DFT results

Crystal  System  Functional  Remark  Result
TiN(111), with a full layer of F in the places of the next N  tricarbonyl(2,3-dimethylbutadiene)ruthenium adsorbed, 0.93 nm² cell  RPBE//r²SCAN+rVV10  not checked against measurements  molecular adsorption energy (negative if bound) 0.29 eV
clean (0001) facet of Ru  reaction Co(CO)3(NO) → Co(CO)2(NO)* + CO*, surface cell area 1.01 nm², p = 10 Pa  transition-state theory on rev-vdW-DF2//r²SCAN+rVV10  this method missed its lab check on sticking probabilities; the saddle may be that of another motion  Arrhenius activation energy of the reaction from the adsorbed state (250 °C) 0.19 eV; log10 of the rate constant of the reaction from the adsorbed state in s⁻¹ (250 °C) 11.6; log10 of the reverse rate constant in s⁻¹ (250 °C) 9.6; log10 of the forward rate per site in s⁻¹, ignoring the reverse reaction (250 °C) 4.2
clean (111) facet of Cu  reaction SiMe2Cl2 → C2H5Cl2Si* + H* (by C-H scission; SiMe2Cl2 = dichlorodimethylsilane), 0.88 nm² periodic slab model  r²SCAN+rVV10  not checked against measurements  reaction energy (from the separated reactants to the adsorbed products, with the surface annealed) -0.23 eV
Si0.5Ge0.5(100) with Si-OH and Ge-H on every dimer, zigzagging between the two sides of the row  HfCl4 adsorbed on a full inhibitor layer of (dimethylamino)trimethylsilane (bound by SiMe3(NMe2) + H* → SiC3H9* + C2H7N; 3.3 per nm²), surface cell area 1.22 nm², p = 10 Pa  transition-state theory on HSE06-D3(BJ)//r²SCAN+rVV10  not checked against measurements; one random arrangement of the alloy; with estimated vibrations  log10 of the equilibrium fractional coverage by the intact molecule, ignoring reactions (250 °C) -9.3
a-SiO2 slab with 4.1 surface OH per nm²  reaction O-H* + Mo(MeCp)(CO)2(NO) → O-Mo(CO)2(NO)* + MeCpH (Mo(MeCp)(CO)2(NO) = dicarbonyl(methylcyclopentadienyl)(nitrosyl)molybdenum) at a full inhibitor layer of bis(dimethylamino)dimethylsilane (bound by SiMe2(NMe2)2 + H* → SiC4H12N* + C2H7N; 2.1 per nm²), less one molecule per cell,, 1.45 nm² periodic slab model  optB88-vdW//r²SCAN+rVV10  not checked against measurements; a higher saddle may lie on the way; an unconfirmed saddle; one patch of a glass that a learned potential made; the reference layer relaxed to a lower form; the slab has a lower form  transition-state energy (relative to the separated reactants) 0.72 eV; activation barrier (from the adsorbed state) 1.74 eV; shift of the transition-state energy by the inhibitor (inhibited less uninhibited surface, each at its best site) 0.30 eV
(110)-oriented W with a (2×1) superstructure of O in threefold hollows (one O per two surface W atoms)  HfCl4 adsorbed on a full inhibitor layer of (dimethylamino)trimethylsilane (bound by SiMe3(NMe2) → SiC3H9* + C2H6N*; 1.2 per nm²), 1.70 nm² periodic slab model  transition-state theory on r²SCAN+rVV10  not checked against measurements; with estimated vibrations  Arrhenius activation energy of molecular desorption (250 °C) 1.66 eV; log10 of the prefactor of molecular desorption in s⁻¹ (250 °C) 17.2; log10 of the rate constant of molecular desorption in s⁻¹ (150 °C) -2.5; log10 of the rate constant of molecular desorption in s⁻¹ (250 °C) 1.3; log10 of the rate constant of molecular desorption in s⁻¹ (350 °C) 3.8
aminated m-HfO2(001) with 3.8 bridging NH2/nm² and 3.8 bridging OH/nm²  reaction O-H* + SiMe3(NMe2) → O-SiMe3* + HNMe2 (SiMe3(NMe2) = (dimethylamino)trimethylsilane), 1.06 nm² periodic slab model  r²SCAN+rVV10  this method missed its lab check on barriers; an approximate top, which may be no true saddle; the slab has a lower form  activation barrier (from the adsorbed state) 1.89 eV; transition-state energy (relative to the separated reactants) 1.16 eV
hydroxylated (0001) face of hexagonal wurtzite ZnO with OH in bridging positions at 5.6 groups per nm²  reaction SiMe3(NMe2) → SiMe3* + NMe2* (SiMe3(NMe2) = (dimethylamino)trimethylsilane), surface cell area 1.08 nm², p = 10 Pa  transition-state theory on r²SCAN+rVV10  this method missed its lab check on sticking probabilities; a lower path may exist; an unconfirmed saddle; other bonds change too; the polar slab has an unscreened field; the saddle may be that of another motion; with estimated vibrations  log10 of the reverse rate constant in s⁻¹ (250 °C) -3.0
amorphous MoO3 with 4.1 OH/nm² (model of the native oxide on Mo)  reaction O-H* + HfCl4 → O-HfCl3* + HCl at a full inhibitor layer of bis(dimethylamino)dimethylsilane (bound by SiMe2(NMe2)2 + H* → SiC4H12N* + C2H7N; 2.0 per nm²), surface cell area 1.46 nm², p = 10 Pa  transition-state theory on rev-vdW-DF2//r²SCAN+rVV10  not checked against measurements; from a constrained structure, not a true saddle; one patch of a glass that a learned potential made; the products lie above the transition state; the top may be a constrained point on the way into the layer; with estimated vibrations  Arrhenius activation energy of the reaction from the adsorbed state (250 °C) 0.28 eV; log10 of the rate constant of the reaction from the adsorbed state in s⁻¹ (250 °C) 10.4; log10 of the reaction probability per collision (250 °C) -0.8
(0001)-oriented 4H-SiC whose topmost Si atoms each carry one chemisorbed H  reaction Ru(dmbd)(CO)3 → Ru(dmbd)(CO)2* + CO (Ru(dmbd)(CO)3 = tricarbonyl(2,3-dimethylbutadiene)ruthenium), surface cell area 0.98 nm², p = 10 Pa  transition-state theory on ωB97M-V//r²SCAN+rVV10  r2SCAN+rVV10 missed its lab check on sticking probabilities; on the hexagonally stacked one of this polytype's two terraces  Arrhenius activation energy of the reaction from the adsorbed state (250 °C) 1.52 eV; log10 of the rate constant of the reaction from the adsorbed state in s⁻¹ (250 °C) -1.0; log10 of the reverse rate constant in s⁻¹ (250 °C) 9.2; log10 of the reaction probability per collision (250 °C) -14.4
Ge(100)-(2×1), with one H on each dimer atom  reaction MoF6 → MoF5* + F*, 1.28 nm² cell  HSE06-D3(BJ)//r²SCAN+rVV10  r2SCAN+rVV10 missed its lab check on barriers; a structure isn't fully relaxed; an electron probably moves on adsorption; its electronic state is in doubt  activation barrier (from the adsorbed state) 1.41 eV
hydroxylated m-ZrO2(-111) with 4.5 × 10¹⁴ bridging OH/cm²  reaction MoCl5 → MoCl4* + Cl* at a full inhibitor layer of butanal (bound by butanal + H* → C4H9O*; 3.0 per nm²), less one molecule per cell,, surface cell area 1.33 nm², p = 10 Pa  transition-state theory on rev-vdW-DF2//r²SCAN+rVV10  not checked against measurements; an unconfirmed saddle; the true top may be higher; with estimated vibrations  log10 of the reaction probability per collision (400 °C) 0.0
wurtzite CoO(0001) with 5.7 bridging OH per nm² (a model of cobalt's native oxide)  HfCl4 adsorbed on a full inhibitor layer of (dimethylamino)trimethylsilane (bound by SiMe3(NMe2) + H* → SiC3H9* + C2H7N; 2.8 per nm²), less one molecule per cell,, 1.40 nm² cell  optB88-vdW//r²SCAN+rVV10  not checked against measurements; this method nearly closes the oxide's gap  molecular adsorption energy (negative if bound) -3.24 eV
amorphous WO3 with 4.1 OH per nm² (a model of tungsten's native oxide)  reaction Ru(EtCp)(dmpd) → C14H19Ru* + H* (by C-H scission; Ru(EtCp)(dmpd) = (2,4-dimethylpentadienyl)(ethylcyclopentadienyl)ruthenium), 1.46 nm² cell, gas at 10 Pa  transition-state theory on optB88-vdW//r²SCAN+rVV10  r2SCAN+rVV10 missed its lab check on sticking probabilities; an upper limit; from a constrained structure, not a true saddle; one patch of a glass that a learned potential made; with estimated vibrations  log10 of the rate constant of the reaction from the adsorbed state in s⁻¹ (250 °C) -7.2
bare Mo(110)  bis(cyclopentadienyl)cobalt adsorbed, 1.12 nm² cell  r²SCAN+rVV10  crowded by its periodic images; the adsorbed molecule has a nearly broken bond  shortest distance from the molecule's Co to the surface's Mo 2.34 Å; shortest distance from the molecule's C to the surface's Mo 2.15 Å; elongation of the molecule's most stretched Co-C bond on adsorption 67 %; net Bader charge of the adsorbed molecule -2.08 e